Calculated properties

When the etch step (*O)2SiF2 + CHF3(g) → (*O)SiF3 + *OCHF2 (CHF3 breaking the Si-O back bond) on a-SiO2 (4.1 F/nm²) (Si site with initial bond lengths Si-F 1.56, 1.58 Å and Si-O 1.60, 1.61 Å, breaking the 1.61 Å bond, 1.45 nm² cell) is calculated with transition-state theory on HSE06-D3(BJ)//r2SCAN+rVV10 (remark: r2SCAN+rVV10 missed its lab check on barriers; one patch of a glass that a learned potential made; one site of one small amorphous model; the surface is metastable, as it has a lower form), the log base 10 of the number of barrier crossings per second per open site from the gas at 25 °C and 1 Torr is -41.2, the log base 10 of the number of barrier crossings per second per open site from the gas at 250 °C and 1 Torr is -22.9, the log base 10 of the number of barrier crossings per second per open site from the gas at 600 °C and 1 Torr is -12.9, the log₁₀ of the surface reaction rate constant k (s⁻¹) from the adsorbed state at 25 °C is -34.9, the log₁₀ of the surface reaction rate constant k (s⁻¹) from the adsorbed state at 250 °C is -15.0 and the log₁₀ of the surface reaction rate constant k (s⁻¹) from the adsorbed state at 600 °C is -4.3.
We ran transition-state theory on RPBE//r2SCAN+rVV10 on the etch step (*N)2SiF2 + CH3F(g) → (*N)SiF3 + *N(CH3) (CH3F breaking the Si-N back bond; once the site has reacted with 1 HF) on amorphous Si3N4 surface with 4.3 F/nm² and 4.3 NH/nm² (Si site with initial bond lengths Si-F 1.58, 1.58 Å and Si-N 1.72, 1.74 Å, breaking the 1.72 Å bond, 1.16 nm² cell) (remark: r2SCAN+rVV10 missed its lab check on barriers; its edge-sharing tetrahedra may be unusually reactive; one patch of a glass that a learned potential made; one site of one small amorphous model; the surface is metastable, as it has a lower form) and found that its log base 10 of the number of barrier crossings per second per open site from the gas at 25 °C and 1 Torr is -48.3, its log base 10 of the number of barrier crossings per second per open site from the gas at 250 °C and 1 Torr is -26.7 and its log base 10 of the number of barrier crossings per second per open site from the gas at 600 °C and 1 Torr is -14.9.
When the ligand transfer F* + HCl → Cl* + HF, which hands Cl to a top Al atom (originally bonded to 2 O and 2 F) on amorphous Al2O3 (7.2 F nm⁻²) (1.11 nm² slab cell) is calculated with transition-state theory on HSE06-D3(BJ)//r2SCAN+rVV10 (remark: r2SCAN+rVV10 missed its lab check on barriers; a lower path may exist; one patch of a glass that a learned potential made; the barrier may be largely the molecule's release from another site; the products lie above the transition state; the surface is metastable, as it has a lower form), the log10 of the rate in s⁻¹ at which a free site reacts over the barrier with the gas at 1 Torr, 150 °C is 0.8, the log10 of the rate in s⁻¹ at which a free site reacts over the barrier with the gas at 1 Torr, 250 °C is 1.2, the log10 of the rate in s⁻¹ at which a free site reacts over the barrier with the gas at 1 Torr, 350 °C is 1.4, the log10 k (k in s⁻¹) at 150 °C, starting from the adsorbed state is 4.3, the log10 k (k in s⁻¹) at 250 °C, starting from the adsorbed state is 5.9 and the log10 k (k in s⁻¹) at 350 °C, starting from the adsorbed state is 6.9.
When the etch step (*Si)2(*SiH)SiH + HCl(g) → (*Si)2SiHCl + *SiH2 (HCl breaking the Si-Si dimer bond; doped with P; P in place of a subsurface Si, two bonds from the site) on (2×1) Si(100) with one hydrogen atom chemisorbed on each atom of the surface dimers (A_cell = 1.18 nm²) is calculated with transition-state theory on RPBE//r2SCAN+rVV10 (remark: r2SCAN+rVV10 missed its lab check on barriers; a state is metallic, and so sensitive to the k-mesh; for very heavy doping, and the dopant's effect is uncertain by about 0.1 eV), the log base 10 of the number of barrier crossings per second per open site from the gas at 25 °C and 1 Torr is -18.6, the log base 10 of the number of barrier crossings per second per open site from the gas at 250 °C and 1 Torr is -8.9 and the log base 10 of the number of barrier crossings per second per open site from the gas at 600 °C and 1 Torr is -3.6.
We ran transition-state theory on rev-vdW-DF2//r2SCAN+rVV10 on the reaction O-Hf(C5H5)(NMe2)2* + H2O → O-Hf(C5H5)(NMe2)(OH)* + HNMe2 (co-reactant's ligand exchange; following O-H* + HfCp(NMe2)3 → O-Hf(C5H5)(NMe2)2* + HNMe2; the grafted Hf is bonded to two O of the surface) on hydroxylated HfO2 (monoclinic) (-111), 2.3 terminal + 2.3 bridging OH/nm^2 (in-plane supercell area 1.31 nm²) (remark: r2SCAN+rVV10 missed its lab check on barriers; a higher saddle may lie on the way; the barrier may be largely the molecule's release from another site) and found that its decadic logarithm of the rate per available site in 1/s, from the gas phase over the barrier, at 1 Torr and 300 °C is -5.8, its decadic logarithm of the rate per available site in 1/s, from the gas phase over the barrier, at 1 Torr and 400 °C is -4.7, its log10 k (s⁻¹) for barrier crossing from the adsorbed state, 100 °C is -13.2, its log10 k (s⁻¹) for barrier crossing from the adsorbed state, 200 °C is -7.7, its log10 k (s⁻¹) for barrier crossing from the adsorbed state, 300 °C is -4.2 and its log10 k (s⁻¹) for barrier crossing from the adsorbed state, 400 °C is -1.7.
We ran transition-state theory on HSE06-D3(BJ)//r2SCAN+rVV10 on the reaction O-H* + MoO2Cl2 → O-MoO2Cl* + HCl (first ligand exchange) on hydroxylated anatase TiO2(001), with 4.7 terminal OH per nm² (1.28 nm² cell) (remark: r2SCAN+rVV10 missed its lab check on barriers; the products lie above the transition state) and found that its decadic logarithm of the rate per available site in 1/s, from the gas phase over the barrier, at 1 Torr and 200 °C is 4.5, its decadic logarithm of the rate per available site in 1/s, from the gas phase over the barrier, at 1 Torr and 300 °C is 3.6 and its decadic logarithm of the rate per available site in 1/s, from the gas phase over the barrier, at 1 Torr and 400 °C is 3.0.
When the etch step (*Si)2Si(OH)2 + H2O(g) → (*Si)Si(OH)3 + *SiH (H2O breaking the Si-Si back bond; once the site has reacted with 1 H2O) on Si0.5Ge0.5(100)-(2×1), with one H on each dimer atom (at the Si that starts bonded to O at 1.64, O at 1.65, Si at 2.36 and Si at 2.36 Å, whose 2.36 Å bond breaks, 1.22 nm² cell) is calculated with transition-state theory on r2SCAN+rVV10 (remark: this method missed its lab check on barriers; one random arrangement of the alloy), the log base 10 of the number of barrier crossings per second per open site from the gas at 25 °C and 1 Torr is -12.4, the log base 10 of the number of barrier crossings per second per open site from the gas at 250 °C and 1 Torr is -6.5, the log base 10 of the number of barrier crossings per second per open site from the gas at 600 °C and 1 Torr is -3.2, the log₁₀ of the surface reaction rate constant k (s⁻¹) from the adsorbed state at 25 °C is -10.0, the log₁₀ of the surface reaction rate constant k (s⁻¹) from the adsorbed state at 250 °C is -0.8 and the log₁₀ of the surface reaction rate constant k (s⁻¹) from the adsorbed state at 600 °C is 4.1.
When the reaction Al(CH3)3(g) + H* → Al(CH3)2* + CH4(g) (exchange with a surface group; the two bonds swap partners) at a surface C atom at a step's edge on H-covered 4H-SiC(0001) with bilayer steps (2.62 nm² cell) is calculated with transition-state theory on r2SCAN+rVV10 (remark: not checked against measurements), the decadic logarithm of the rate per available site in 1/s, from the gas phase over the barrier, at 1 Torr and 1100 °C is -4.1, the decadic logarithm of the rate per available site in 1/s, from the gas phase over the barrier, at 1 Torr and 1350 °C is -3.3, the decadic logarithm of the rate per available site in 1/s, from the gas phase over the barrier, at 1 Torr and 1600 °C is -2.6, the log10 k (s⁻¹) for barrier crossing from the adsorbed state, 1100 °C is 6.0 and the log10 k (s⁻¹) for barrier crossing from the adsorbed state, 1350 °C is 7.0.
We ran transition-state theory on HSE06-D3(BJ)//r2SCAN+rVV10 on the etch step CH3F(g) → CH3 (on 1 O) + F (on 1 Sn) (CH3F breaking its C-F bond) on pristine rutile SnO2(110) (A_cell = 1.29 nm²) (remark: not checked against measurements; sensitive to the slab's thickness) and found that its log base 10 of the number of barrier crossings per second per open site from the gas at 250 °C and 1 Torr is -6.4, its log base 10 of the number of barrier crossings per second per open site from the gas at 600 °C and 1 Torr is -2.7, its log₁₀ of the surface reaction rate constant k (s⁻¹) from the adsorbed state at 25 °C is -15.9, its log₁₀ of the surface reaction rate constant k (s⁻¹) from the adsorbed state at 250 °C is -4.1 and its log₁₀ of the surface reaction rate constant k (s⁻¹) from the adsorbed state at 600 °C is 2.3.
We ran transition-state theory on rev-vdW-DF2//r2SCAN+rVV10 on the reaction SiH2Cl2(g) → SiHCl2* + H* (dissociative adsorption) at the two atoms of one dimer (bare Si and bare Si) on clean Si(001)-2x1, one subsurface Sn just under the site (in-plane supercell area 2.36 nm²) (remark: r2SCAN+rVV10 missed its lab check on barriers) and found that its decadic logarithm of the rate per available site in 1/s, from the gas phase over the barrier, at 1 Torr and 400 °C is 1.7, its decadic logarithm of the rate per available site in 1/s, from the gas phase over the barrier, at 1 Torr and 600 °C is 1.6, its decadic logarithm of the rate per available site in 1/s, from the gas phase over the barrier, at 1 Torr and 800 °C is 1.7, its decadic logarithm of the rate per available site in 1/s, from the gas phase over the barrier, at 1 Torr and 1000 °C is 1.7, its log10 k (s⁻¹) for barrier crossing from the adsorbed state, 400 °C is 10.7 and its log10 k (s⁻¹) for barrier crossing from the adsorbed state, 600 °C is 11.1.
We ran transition-state theory on RPBE//r2SCAN+rVV10 on the etch step (*Ge)2(*GeH)GeH + MeOH(g) → (*Ge)2(*GeH)Ge(OCH3) + H2(g) (MeOH replacing H) on (2×1) Ge(100) with one hydrogen atom chemisorbed on each atom of the surface dimers (A_cell = 1.28 nm²) (remark: r2SCAN+rVV10 missed its lab check on barriers) and found that its log base 10 of the number of barrier crossings per second per open site from the gas at 25 °C and 1 Torr is -28.6, its log base 10 of the number of barrier crossings per second per open site from the gas at 250 °C and 1 Torr is -15.5 and its log base 10 of the number of barrier crossings per second per open site from the gas at 600 °C and 1 Torr is -8.3.